DFT results

Formula & Symmetry & Case & Theory & Remark & Result \\
\hline
ZnInGaO$_{4}$ & R3m & substitutional Zr impurity at the Ga site, ordered structure, +1 charge state & GGA-PBEsol & its small supercell probably lowers the symmetry & distance from Zr to O (the 3 nearest O) 1.99 Å; stretching force constant between Zr and O (the 3 nearest O) 14.2 eV/Å²; distance from Zr to O (the 4th nearest O) 2.07 Å; stretching force constant between Zr and O (the 4th nearest O) 7.0 eV/Å²; distance from Zr to O (the 5th nearest O) 2.07 Å; stretching force constant between Zr and O (the 5th nearest O) 7.5 eV/Å² \\
α-Ga$_{2}$O$_{3}$ & - & substitutional Zr impurity at the Ga site, q = +1 & HSE06 & - & distance from Zr to O (the 3 nearest O) 2.00 Å; stretching force constant between Zr and O (the 3 nearest O) 12.0 eV/Å²; distance from Zr to O (the 4th to 6th nearest O) 2.15 Å; stretching force constant between Zr and O (the 4th to 6th nearest O) 4.4 eV/Å² \\